Computed values

harmonic transition-state theory on rev-vdW-DF2 predicts that the surface reaction cyclo[C(C(C)(CH$_{3}$))CHCC(C)CHCH](a) → cyclo[C(C(C)(CH$_{2}$))CHCC(C)CHCH](a) + H(a) on the Ru(10$\bar{1}$1) facet (remark: this method missed its lab check on barriers) has a log10 of the forward rate constant in s⁻¹ (200 °C) of 6.0, a log10 of the forward rate constant in s⁻¹ (300 °C) of 7.2, a log10 of the forward rate constant in s⁻¹ (400 °C) of 8.1 and a log10 of the backward rate constant in s⁻¹ (300 °C, per site at unit coverages) of 6.6.